Simulation summary

Calculations on the reaction [C2H6N]* + Ru(chd)(CO)3 → [C2H6N]Ru(chd)(CO)2* + CO (Ru(chd)(CO)3 = tricarbonyl(1,3-cyclohexadiene)ruthenium) at a full inhibitor layer of bis(dimethylamino)dimethylsilane (bound by SiMe2(NMe2)2 → SiC4H12N* + C2H6N*; 1.1 per nm²) on bare TiN(100) surface (1.78 nm² cell) with r²SCAN+rVV10 (remark: not checked against measurements; its electronic state is in doubt) yield a reaction energy (from the separated reactants to the adsorbed products) of 0.42 eV and a reaction energy (from the separated reactants to the separated products) of 0.55 eV.
Calculations on C54-TiSi<sub>2</sub>(111), Si-terminated: cyclo[CH(SiCl)CHCHCHCH]* → cyclo[CH(Si)CHCHCHCH]* + Cl* with optB88-vdW//rev-vdW-DF2 (remark: not checked against measurements) yield a reaction energy (each species adsorbed separately) of 0.26 eV.
With rev-vdW-DF2, we obtain for breakdown of NH<sub>2</sub>NH already adsorbed on ruthenium (10-15) into NH<sub>2</sub>* and NH* (remark: not checked against measurements) a reaction energy (each species adsorbed separately) of -1.92 eV.
Calculations on SiCl<sub>3</sub>(ads) → SiCl<sub>2</sub>(ads) + Cl(ads) on the Ir(111) surface with rev-vdW-DF2 (remark: not checked against measurements) yield a reaction energy (each species adsorbed separately) of -0.48 eV.
Calculations on the reaction CH3* + H* → CH2* + H2(g) (elimination from an adsorbed fragment; the group's H leaves with the other site's H, and its C atom bonds to that site) at two neighbouring top atoms (Si-CH3 and Si-H) on otherwise H-terminated 4H-SiC(0001) (0.98 nm² cell) with rev-vdW-DF2//r²SCAN+rVV10 (remark: not checked against measurements) yield a reaction energy (to the separated products) of 2.46 eV, a reaction energy (to the adsorbed products, before desorption) of 2.41 eV and a desorption energy of the gaseous product of 0.05 eV.
Calculations on the reaction CH<sub>3</sub>CH* + O* → CH<sub>3</sub>C* + OH* on the Co(0001) surface with optB88-vdW//rev-vdW-DF2 (remark: not checked against measurements) yield a reaction energy (each species adsorbed separately) of -0.30 eV.
Calculations on the reaction Ti(C2H4)CpCl2* → TiCpCl2* + C2H4* on Al-terminated Al3Ti(110) with optB88-vdW//rev-vdW-DF2 (remark: this method puts whole depositions too far uphill) yield a reaction energy (each species adsorbed separately) of -0.57 eV.
With r²SCAN+rVV10, we obtain for the reaction B-N + NH3 → B-NH2 + H-N of one molecule with one B-N bond in amorphous SiBCN with 8% H (modelled as Si28B24N54C8H10) (at one 1.44 Å bond picked as typical, with the attacked B bonded to 2 N and 1 C, and the leaving N to 2 B and 1 Si at angles of 98° and 129° to the bond) (remark: this method missed its lab check on reaction energies; the glass is a bond-switching model; this glass's gap and easiest reactions may be those of defects; the attacked bond doesn't fully break) a reaction energy (from the free gas and the empty glass, negative if favourable) of -0.39 eV.